Calculated properties

formula, space group, system, theory, remark, result
HfRhSn, P-62c, "neutral Rh vacancy (VRh) (9-fold site), supercell size: 36 atoms, reference: pure elements", MACE-MPA-0 (machine-learned potential), -, defect formation enthalpy ΔHf 2.02 eV
MnRh₂Ti, P4/mmm, "(110) surface, d_slab = 4.3 Å", HSE06 hybrid DFT, doubtful, DOS within ~0.2 eV of EF 0.488 states/eV per atom; spin polarization around the Fermi energy -3.28 %
K3LaBr6, R-3, "(11-20) surface, 12.4 Å film", GGA-PBEsol, -, E_surf 0.21 J/m^2
Ca₅O₆Sr, C2/m, "(010) surface, d_slab = 10.3 Å", HSE06 hybrid DFT, -, average nearest-neighbour interatomic distance 2.284 angstrom; extent of the slab's atomic coordinates along the surface normal 8.386 angstrom; minimum nearest-neighbour distance 2.247 angstrom